Calculated properties

| Formula | Case | Theory | Remark | Intrinsic coercive field from max. dE/dP along the path, forward switching [MV/cm] | Homogeneous-switching coercive field from the path's steepest slope, backward [MV/cm] |
|---|---|---|---|---|---|
| wurtzite-type GaN with scandium substituted on 25% of the cation sites | stress-free, single Ga36Sc12N48 special quasirandom structure, collective polarization reversal through the hexagonal-BN-like intermediate | PBEsol | the same calculation in r2SCAN+rVV10 missed its lab check; real films switch at far lower fields | 23.7 | 23.5 |
| polar orthorhombic (Pca21) Hf0.5Zr0.5O2 with Al on 6.25% of the cation sites and compensating vacancies on 1.56% of the O sites | Hf15Zr15Al2O63 SQS (one configuration), (001) film strained biaxially by -2%, collective polarization reversal, o-t-o path | PBEsol | the same calculation in r2SCAN+rVV10 missed its lab check; real films switch at far lower fields | 8.9 | 5.3 |
| wurtzite-type GaN with lutetium substituted on 25% of the cation sites | stress-free, single Ga36Lu12N48 special quasirandom structure, collective polarization reversal through the hexagonal-BN-like intermediate | PBEsol | the same calculation in r2SCAN+rVV10 missed its lab check; real films switch at far lower fields | 25.7 | 24.8 |
| HfO2 (polar orthorhombic, No. 29) doped with V on 6.25% of cation sites and N on 3.12% of anion sites | zero external stress, one special quasi-random Hf30V2O62N2 cell, domain-wall-free switching with interchange of the spacer and polar layers | PBEsol | the same calculation in r2SCAN+rVV10 missed its lab check; real films switch at far lower fields | 10.9 | 9.8 |
| indium-doped wurtzite AlN (8.33% of cation sites) with dopants filling consecutive basal planes in turn | stress-free Al44In4N48 supercell, coherent polarization reversal via the layered hexagonal structure | r2SCAN+rVV10 | this method missed its lab check; real films switch at far lower fields | 34.1 | 34.1 |
| polar orthorhombic (Pca21) Hf0.25Zr0.75O2 with uncompensated vacancies on 4.69% of the O sites | stress-free, one quasi-random Zr24Hf8O61 cell, uniform polarization reversal through the tetragonal structure | r2SCAN | the same calculation in r2SCAN+rVV10 missed its lab check; real films switch at far lower fields | 12.4 | 12.4 |
| wurtzite-type Ga0.75Sc0.25N with yttrium substituted on 2.08% of the cation sites | stress-free, single Ga35Sc12YN48 special quasirandom structure, collective polarization reversal through the hexagonal-BN-like intermediate | LDA | the same calculation in r2SCAN+rVV10 missed its lab check; real films switch at far lower fields | 23.4 | 23.3 |
| Sn-doped polar orthorhombic (Pca2_1) Hf0.5Zr0.5O2 with Sn on 6.25% of the cation sites and uncompensated vacancies on 1.56% of the O sites | σ = 0, Hf15Zr15Sn2O63 SQS (one configuration), homogeneous P reversal through P4_2/nmc | r2SCAN | the same calculation in r2SCAN+rVV10 missed its lab check; real films switch at far lower fields | 11.5 | 8.9 |
| Ce-doped polar orthorhombic HfO2 (Pca2₁) with Ce on 3.12% of cation sites | σ = 0, Hf31CeO64 SQS (one configuration), homogeneous P reversal through Pbcm, O anions traversing the metal planes | r2SCAN | the same calculation in r2SCAN+rVV10 missed its lab check; real films switch at far lower fields | 17.9 | 17.9 |
| polar orthorhombic (Pca21) Hf0.5Zr0.5O2 | (111) epitaxial film, biaxial strain of 0%, alloy modelled by one Hf16Zr16O64 SQS, spatially uniform switching where the spacer layers turn polar and the polar layers turn into spacers | r2SCAN+rVV10 | this method missed its lab check; another path to the same state is lower; real films switch at far lower fields | 15.2 | 14.7 |
| polar orthorhombic (Pca21) ZrO2 with Mg on 3.12% of the cation sites and compensating vacancies on 1.56% of the O sites | σ = 0, Zr31MgO63 SQS (one configuration), homogeneous P reversal through Pbcm, O anions traversing the metal planes | PBEsol | the same calculation in r2SCAN+rVV10 missed its lab check; real films switch at far lower fields | 14.2 | 14.2 |
| Zn,O-codoped wurtzite AlN with 8.33% of the cation sites occupied by Zn and 8.33% of the anion sites by O | stress-free, single Al44Zn4N44O4 special quasirandom structure, collective polarization reversal through the hexagonal-BN-like intermediate | r2SCAN+rVV10 | this method missed its lab check; real films switch at far lower fields | 31.1 | 29.9 |
| polar orthorhombic (Pca21) Hf0.5Zr0.5O2 with Y on 6.25% of the cation sites and compensating vacancies on 1.56% of the O sites | (001) film, -3% biaxial strain, Hf15Zr15Y2O63 SQS cell, homogeneous polarization switching via Pbcm with O crossing the cation planes | PBEsol | the same calculation in r2SCAN+rVV10 missed its lab check; real films switch at far lower fields | 17.9 | 16.4 |
| wz-AlN with Ge and compensating vacancies on 18.8% and 6.25% of the cation lattice sites, respectively | stress-free, single Al36Ge9N48 special quasirandom structure, collective polarization reversal through the hexagonal-BN-like intermediate | LDA | the same calculation in r2SCAN+rVV10 missed its lab check; real films switch at far lower fields | 25.6 | 24.8 |
| polar orthorhombic (Pca21) ZrO2 with Y on 6.25% of the cation sites and compensating vacancies on 1.56% of the O sites, with the dopants filling adjacent cation planes in turn, normal to the polar phase's b axis | uniform P → −P switching, O through the cation planes via Pbcm, unstressed Zr30Y2O63 cell | r2SCAN | the same calculation in r2SCAN+rVV10 missed its lab check; real films switch at far lower fields | 15.3 | 15.8 |
| Zn-Zr co-doped wurtzite GaN with 8.33% Zn and 8.33% Zr on the cation sites | stress-free, single Ga40Zn4Zr4N48 special quasirandom structure, collective polarization reversal through the hexagonal-BN-like intermediate | r2SCAN+rVV10 | this method missed its lab check; real films switch at far lower fields | 31.1 | 30.5 |